| Crystal | Space group | System | Functional | Remark | Result |
|---|---|---|---|---|---|
| Zr3SnO8 | P-43m | interstitial Br | r2SCAN, against HSE06's band edges | - | donor energy level below the bottom of the conduction band 3.03 eV |
| eulytine (bismuth orthosilicate) | - | sodium interstitial | r2SCAN, against HSE06's band edges | - | donor energy level below the bottom of the conduction band 1.26 eV; acceptor CTL w.r.t. VBM 4.07 eV; distance of the deepest charge transition level from the closer band edge 1.26 eV |
| LaBiO4 | C2/c | interstitial Se | r2SCAN, against HSE06's band edges | - | donor energy level below the bottom of the conduction band 0.56 eV; acceptor CTL w.r.t. VBM 2.41 eV; distance of the deepest charge transition level from the closer band edge 1.01 eV |
| hexagonal La2O3 | P-3m1 | interstitial Na | r2SCAN, against HSE06's band edges | - | donor energy level below the bottom of the conduction band 0.21 eV; distance of the deepest charge transition level from the closer band edge 0.21 eV |
| Ag2ZnIn2S5 | Cm | nickel interstitial | r2SCAN, against HSE06's band edges | - | donor energy level below the bottom of the conduction band 0.24 eV; distance of the deepest charge transition level from the closer band edge 0.24 eV |
| Mg4ZnSe5 | R3m | bismuth-on-selenium substitution | r2SCAN+rVV10, against HSE06's band edges | - | donor energy level below the bottom of the conduction band 2.02 eV; acceptor CTL w.r.t. VBM 1.98 eV; distance of the deepest charge transition level from the closer band edge 1.07 eV |
| CaF2 | Pnma | interstitial O | r2SCAN, against HSE06's band edges | - | donor energy level below the bottom of the conduction band 8.04 eV; acceptor CTL w.r.t. VBM 4.27 eV; distance of the deepest charge transition level from the closer band edge 4.62 eV |
| yttrium scandium gallium garnet (YSGG) | - | copper interstitial | r2SCAN, against HSE06's band edges | - | donor energy level below the bottom of the conduction band 1.00 eV; distance of the deepest charge transition level from the closer band edge 2.22 eV; acceptor CTL w.r.t. VBM 4.50 eV |
| La2O2(O2) | C2/m | interstitial H | r2SCAN, against HSE06's band edges | - | donor energy level below the bottom of the conduction band 3.59 eV; distance of the deepest charge transition level from the closer band edge 1.69 eV; acceptor CTL w.r.t. VBM 1.69 eV; formation energy of interstitial H⁺ with the Fermi level at the valence band maximum (H2 gas reference) -1.38 eV |
| Sr3MoO6 | R-3 | Ag on Sr's site | r2SCAN, against HSE06's band edges | - | donor energy level below the bottom of the conduction band 2.54 eV; acceptor CTL w.r.t. VBM 1.77 eV; distance of the deepest charge transition level from the closer band edge 1.77 eV |
| β-yttrium fluoride | - | magnesium interstitial | r2SCAN, against HSE06's band edges | - | donor energy level below the bottom of the conduction band 1.52 eV; acceptor CTL w.r.t. VBM 9.09 eV; distance of the deepest charge transition level from the closer band edge 1.98 eV |
| Ge2TeSe | Pm | boron interstitial | a hydrogen-like model (on r2SCAN+rVV10's band mass) | a hydrogen-like estimate | donor energy level below the bottom of the conduction band 0.00 eV; distance of the deepest charge transition level from the closer band edge 0.00 eV |